Calculated properties

compound  symmetry  case  method  remark  result  lab value
LuCuGe  P6_3mc  -  r2SCAN+SOC  -  cell volume per atom 17.6 Å3/atom  -
Pd3Cu  I4/mmm  -  MGGAC  doubtful: the average over energy may be far from the value at the Fermi level itself, and can even change the other way  N(E) within ~0.2 eV of E_F 1.248 states/eV per atom  -
Rb2GeSeTe  P2_1/m  -  PET-OMat-S (machine-learned potential)  -  minimum optical phonon frequency ω_min at the Γ point (imaginary modes negative) 25.43 cm-1  -
LiNaCl2  I-42d  -  PBEsol  -  elastic Debye temperature θ_D 180.6 K  -
LaHg3Al  I4mm  +1% biaxial strain in the (001) plane, other dimensions held  HSE06  -  theoretical electronic band gap 0.00 eV  -
Mg2ZrIn  P4/mmm  -  PET-OMat-S (machine-learned potential)  -  G_Hill 44.26 GPa; Young's modulus E in the Hill approximation 107.1 GPa; C11 104.5 GPa; C12 59.61 GPa; C13 32.18 GPa; C33 101.1 GPa  -
CsRbAgSb  Ama2  -1.5% biaxial strain in the (001) plane  PET-OMAD-S (machine-learned potential)  -  cell volume per atom 37.5 Å3/atom  -
ZrRuAuZn  I-4m2  -  HSE06  -  theoretical electronic band gap 0.00 eV  -
MgScPdNi  F-43m  -  PBEsol  -  minimum optical phonon frequency ω_min at the Γ point (imaginary modes negative) 116.0 cm-1; λ_ep 0.342; mean free path l_e of conduction electrons at 300 K 7.940 nm  -
Pd3In  Pm-3m  -0.75% biaxial strain in the (111) plane  HSE06  -  theoretical electronic band gap 0.00 eV  -
Zr2CSb  P6_3/mmc  -  BLYP  -  heat of formation -0.80 eV per atom  -
Y2NiZn  Fm-3m  -  optB88-vdW  -  N(E) within ~0.2 eV of E_F 0.606 states/eV per atom; mean Fermi velocity ⟨v_F⟩ 4.288 10⁵ m/s  -
full-Heusler VRu2Si  -  at 7.5 GPa  SevenNet-0 (machine-learned potential)  not the ground state  minimum optical phonon frequency ω_min at the Γ point (imaginary modes negative) 85.95 cm-1  -
half-Heusler MgPtSb  -  -  PET-OMAD-S (machine-learned potential)  -  cell volume per atom 20.6 Å3/atom  -
Hf2RhNiCu2Al2  P-4m2  -  PBEsol  -  C33 207.2 GPa; C44 21.59 GPa; Hill-averaged Poisson ratio 0.413; aggregate compressional wave velocity V_P 4.558 km/s; shear sound speed (polycrystalline) 1.753 km/s; elastic Debye temperature θ_D 242.8 K  -
RbMgSbCl6  P312  -  MS-B86bl  -  cell volume per atom 34.5 Å3/atom  -
Ta2NbSi  Ama2  -  r2SCAN  -  N(E) within ~0.2 eV of E_F 1.032 states/eV per atom  -
R-niobium pentoxide  -  +2% uniaxial strain along [010]  DD-r2SCANH  -  theoretical electronic band gap 4.38 eV  unstrained Nb2O5 (phase not stated): band gap = 3.4 eV (approximate)
KAgO2  C2/c  +0.5% biaxial strain in the (001) plane  r2SCAN  -  E_strained − E_unstrained 0.158 meV per atom; half-trace of the in-plane stress tensor (compression negative) 0.253 GPa  -
RbGaC2O6  R-3  on the lattice of RbAlC2O6  mBEEF  -  theoretical electronic band gap 4.55 eV  -
BaAgGe  P4/nmm  -  PET-OMat-S (machine-learned potential)  -  cell volume per atom 28.6 Å3/atom  -
Cd2BiSbO6  R-3  -  PBEsol  without LO-TO splitting  highest phonon wavenumber at q = 0 (without LO–TO splitting) 655 cm-1  -
scandium monogermanide (ScGe)  P2_1/m  -  HSE06  -  N(E) within ~0.4 eV of E_F 0.390 states/eV per atom  -
MnGa2Sn6  P-62m  -  LAK  not the ground state  N(E) within ~0.2 eV of E_F 0.513 states/eV per atom; largest on-site spin moment 3.666 μ_B  -
Ni3Sn-type Sc3In  -  -  LDA (VWN)  -  N(E) within ~0.2 eV of E_F 1.987 states/eV per atom  -
Sr2AgAuCo2Si4  C222  -  PBEsol  -  N(E) within ~0.2 eV of E_F 0.657 states/eV per atom; spin polarization P close to the Fermi level -22.31 %; G_Hill 55.40 GPa; Young's modulus E in the Hill approximation 140.1 GPa; largest on-site spin moment 0.995 μ_B; Hill-averaged Poisson ratio 0.264  -
SiAsN  P2_13  -  rev-vdW-DF2  doubtful: it includes the strain energy of another functional's geometry  heat of formation 0.09 eV per atom  -
Nb2Ta2CN3  Pm  -  r2SCAN  -  cell volume per atom 11.0 Å3/atom  -
Hf2PdIr  Fm-3m  on the lattice of Hf2MnIr  LDA  -  N(E) within ~0.2 eV of E_F 0.723 states/eV per atom  -
Au3InSnBi  R3  +5.4% shear strain between [11-20] and [1-100]  PET-OMAD-S (machine-learned potential)  -  minimum optical phonon frequency ω_min at the Γ point (imaginary modes negative) 23.53 cm-1  -
Nb2VMn3  P4/mmm  +2% biaxial strain in the (110) plane  HSE06  -  cell volume per atom 13.6 Å3/atom  -
NbMoN  P4/nmm  -  r2SCAN  -  ab-plane electron-phonon resistivity at 300 K 10.25 μΩ-cm; phonon contribution to the c-axis resistivity at 300 K 51.16 μΩ-cm; λ_ep 0.478; mean free path l_e of conduction electrons at 300 K 12.32 nm  -